DFT results

crystal; symmetry; functional; remark; alloy formation enthalpy from the P3m1 parent compounds InBNP and InBNAs [meV/atom]
In4B4N4As3P; No. 156; LDA; doubtful: it includes the strain energy of another functional's geometry; 0.112